{"formula": "intermediate of the gas-phase silylation WH2Cp2 + SiH4 → WH2(SiH3)Cp + CpH", "case": "singlet, whose only reacting bonds are the old W-C and the new W-Si", "xc": "PW6B95-D3(BJ)//ωB97X-D3(BJ)", "remark": "not checked against measurements; strong spin-orbit coupling is left out", "enthalpy minus the summed enthalpies of the isolated reactants, all at 298 K [kJ/mol]": 88.3}
{"formula": "the reactant complex of the gas-phase abstraction Si(CH3)3(N(CH3)2) + OH → Si(CH2)(CH3)2(N(CH3)2) + H2O", "case": "doublet", "xc": "PBE0-D3(BJ)//ωB97X-D3(BJ)", "remark": "not checked against measurements", "enthalpy minus the summed enthalpies of the isolated reactants, all at 298 K [kJ/mol]": -40.0}
{"formula": "intermediate in the gas-phase ligand-exchange reaction TaBr₅ + AlH(CH₃)₂ → TaHBr₄ + Al(CH₃)₂Br", "case": "singlet, with both the old and the new bonds", "xc": "ωB97M-V//ωB97X-D3(BJ)", "remark": "not checked against measurements", "enthalpy minus the summed enthalpies of the isolated reactants, all at 298 K [kJ/mol]": -140.1}
{"formula": "product complex of the gas-phase ligand exchange NbF5 + Al(N(CH3)2)3 → Nb(N(CH3)2)F4 + Al(N(CH3)2)2F", "case": "singlet", "xc": "r2SCAN-D4//ωB97X-D3(BJ)", "remark": "not checked against measurements", "enthalpy minus the summed enthalpies of the isolated reactants, all at 298 K [kJ/mol]": -229.4}
{"formula": "product complex of the gas-phase ligand exchange Co(CH2CHCH2)(CO)3 + SiH3N(CH3)2 → Co(N(CH3)2)(CO)3 + SiH3CH2CHCH2", "case": "singlet", "xc": "r2SCAN-D4//ωB97X-D3(BJ)", "remark": "not checked against measurements", "enthalpy minus the summed enthalpies of the isolated reactants, all at 298 K [kJ/mol]": 104.8}
{"formula": "reactant complex of the gas-phase abstraction Ru(Me-amd)2(CO)2 + H → Ru(CH3NC(CH2)NCH3)(Me-amd)(CO)2 + H2", "case": "doublet; Me-amd: N,N'-dimethylacetamidinate", "xc": "PW6B95-D3(BJ)//ωB97X-D3(BJ)", "remark": "not checked against measurements", "enthalpy minus the summed enthalpies of the isolated reactants, all at 298 K [kJ/mol]": -1.7}
{"formula": "reactant complex for gas-phase oxidative addition of NH₃ to MoCl₄ to give MoH(NH₂)Cl₄", "case": "triplet", "xc": "PW6B95-D3(BJ)//ωB97X-D3(BJ)", "remark": "not checked against measurements", "enthalpy minus the summed enthalpies of the isolated reactants, all at 298 K [kJ/mol]": -100.1}
{"formula": "the product complex of the gas-phase reaction Hf(CH3)2Cp2 + HOSiH2OSiH2OH → Hf(OSiH2OSiH2OH)(CH3)2Cp + CpH", "case": "singlet; second reactant: a molecular model of a pair of neighbouring silanols; surface modeled: silica", "xc": "ωB97M-V//ωB97X-D3(BJ)", "remark": "not checked against measurements", "enthalpy minus the summed enthalpies of the isolated reactants, all at 298 K [kJ/mol]": -53.1}
{"formula": "product complex of the gas-phase reaction MoOCl4 + Si(OCH3)(OSiH3)3 → MoO(OSi(OSiH3)3)Cl3 + CH3Cl", "case": "singlet; second reactant: a molecular model of a methoxy group; surface modeled: silica", "xc": "PBE0-D3(BJ)//ωB97X-D3(BJ)", "remark": "not checked against measurements", "enthalpy minus the summed enthalpies of the isolated reactants, all at 298 K [kJ/mol]": -80.7}
{"formula": "the product complex of the gas-phase ligand exchange Al(CH3)3 + AlH3 → AlH(CH3)2 + AlH2(CH3)", "case": "singlet", "xc": "r2SCAN-D4//ωB97X-D3(BJ)", "remark": "not checked against measurements", "enthalpy minus the summed enthalpies of the isolated reactants, all at 298 K [kJ/mol]": -156.7}
{"formula": "product complex of the gas-phase reaction Al(CH3CH(CH3)O)(CH3)2 + Si(NH2)4 → Al(CH3CH(CH3)O)(CH3)(NH2) + Si(CH3)(NH2)3", "case": "singlet; second reactant: a molecular model of an amino group; surface modeled: silicon nitride", "xc": "PBE0-D3(BJ)//ωB97X-D3(BJ)", "remark": "not checked against measurements", "enthalpy minus the summed enthalpies of the isolated reactants, all at 298 K [kJ/mol]": -133.7}
{"formula": "intermediate of the gas-phase ligand exchange Ir(acac)(cod) + Si2H6 → IrH(cod) + CH3C(O)CHC(CH3)OSiH2SiH3", "case": "singlet, whose only reacting bonds are the old Ir-O and the new Ir-H; acac: acetylacetonate, cod: 1,5-cyclooctadiene", "xc": "PW6B95-D3(BJ)//ωB97X-D3(BJ)", "remark": "not checked against measurements", "enthalpy minus the summed enthalpies of the isolated reactants, all at 298 K [kJ/mol]": -46.1}
{"formula": "the reactant complex of the gas-phase protolysis WCl6 + N2H4 → W(NH2NH)Cl5 + HCl", "case": "singlet", "xc": "r2SCAN-D4//ωB97X-D3(BJ)", "remark": "not checked against measurements", "enthalpy minus the summed enthalpies of the isolated reactants, all at 298 K [kJ/mol]": -21.0}
{"formula": "encounter complex in the gas-phase protolytic reaction of ScCl₃ with N₂H₄ yielding Sc(NH₂NH)Cl₂ and HCl", "case": "singlet", "xc": "PBE0-D3(BJ)//ωB97X-D3(BJ)", "remark": "not checked against measurements", "enthalpy minus the summed enthalpies of the isolated reactants, all at 298 K [kJ/mol]": -157.6}
{"formula": "reactant complex (RC) for the ligand-exchange reaction Si(CH₃)₄ + AlCl₃ → SiCl(CH₃)₃ + Al(CH₃)Cl₂ in the gas phase", "case": "singlet", "xc": "r2SCAN-D4//ωB97X-D3(BJ)", "remark": "not checked against measurements", "enthalpy minus the summed enthalpies of the isolated reactants, all at 298 K [kJ/mol]": -36.7}
{"formula": "reactant complex for gas-phase oxidative addition of SiH₂Cl₂ to PtCl₂(CO) to give PtH(SiHCl₂)Cl₂(CO)", "case": "singlet", "xc": "PW6B95-D3(BJ)//ωB97X-D3(BJ)", "remark": "not checked against measurements", "enthalpy minus the summed enthalpies of the isolated reactants, all at 298 K [kJ/mol]": -83.7}